Computed values

| Formula | System | Functional | Remark | Result |
|---|---|---|---|---|
| β-Si3N4(0001) with 6.0 NH2 and 6.0 NH per nm² | surface N atom (bonded to 2 H and Si, and to Hf of the adsorbate; donating an H bond to N; 0.1 Å above the adsorbate-free surface's top heavy atom; one of 2 alike) beside the adsorbed product of the step N-HfCl(NH2)2* + NH3 → N-Hf(NH2)3* + HCl (earlier: HfCl4 binds at N-H and loses Cl as HCl, then NH3 replaces the grafted group's Cl with NH2, releasing HCl (twice)), coverage 0.67 per nm² | r2SCAN ΔSCF on r2SCAN+rVV10 geometries | its lab check passed, but had no case like this; the product may have lower forms | N 1s BE (vs. E_vac of the adsorbate-free surface, one-point calibration to experiment) 402.44 eV; nitrogen 1s core-electron binding energy shift (ΔCEBE) from the same level in the substrate 2.02 eV; initial-state term of ΔEB(N 1s) relative to the substrate line 1.26 eV; final-state term of ΔEB(N 1s) relative to the substrate peak 0.76 eV |
| OH-terminated α-cristobalite SiO2(101) bearing 4.9 single Si–OH groups per square nanometer | N atom (in a molecule with no bond to the surface; bonded to 2 H and N; accepting an H bond from O; one of 2 alike) of intact adsorbed N2H4, adsorption density 0.61 nm⁻² | PBEsol ΔSCF on r2SCAN+rVV10 geometries | its lab check passed, but had no case like this | N 1s BE (vs. E_vac of the adsorbate-free surface, one-point calibration to experiment) 406.75 eV |